Formula & Space group & System & Functional & Result \\
\hline
Ba2Bi2O5 & P21/c, No. 14 & Co interstitial defect & the study of a defect (r²SCAN, against HSE06's band edges) & defect formation energy at mid-gap under the most favorable growth conditions 1.12 eV; formation energy of the interstitial with the Fermi level at midgap, referenced to the pure element 1.12 eV \\
disilicon dinitride oxide (Si2ON2) & Cmc21, No. 36 & Zn interstitial defect & the study of a defect (r²SCAN, against HSE06's band edges) & defect formation energy at mid-gap under the most favorable growth conditions 3.45 eV; formation energy of the interstitial with the Fermi level at midgap, referenced to the pure element 3.45 eV \\
Al5C3N & P63/mmc, No. 194 & Ni interstitial defect & the study of a defect (r²SCAN, against HSE06's band edges) & defect formation energy at mid-gap under the most favorable growth conditions 3.19 eV; formation energy of the interstitial with the Fermi level at midgap, referenced to the pure element 2.17 eV \\
BaTi4O9 & Pmmn & interstitial B & the study of a defect (r²SCAN, against HSE06's band edges, with one trapped carrier's self-interaction removed) & defect formation energy at mid-gap under the most favorable growth conditions -3.38 eV; formation energy of the interstitial with the Fermi level at midgap, referenced to the pure element -4.28 eV \\
alpha-tellurium dioxide & - & substitutional Zn impurity at the Te site & the study of a defect (r²SCAN, against HSE06's band edges, with one trapped carrier's self-interaction removed) & defect formation energy at mid-gap under the most favorable growth conditions 1.20 eV \\
SnTaO3 & C2, No. 5 & Mg interstitial defect & the study of a defect (r²SCAN, against HSE06's band edges) & defect formation energy at mid-gap under the most favorable growth conditions -0.52 eV; formation energy of the interstitial with the Fermi level at midgap, referenced to the pure element -4.04 eV \\
Hf2ON2 & P1, No. 1 & Si interstitial defect & the study of a defect (r²SCAN, against HSE06's band edges) & defect formation energy at mid-gap under the most favorable growth conditions 1.76 eV; formation energy of the interstitial with the Fermi level at midgap, referenced to the pure element 0.85 eV \\
cubic ruthenium tetroxide & - & substitutional Mo impurity at the Ru site & the study of a defect (r²SCAN+rVV10, against HSE06's band edges) & defect formation energy at mid-gap under the most favorable growth conditions 1.36 eV \\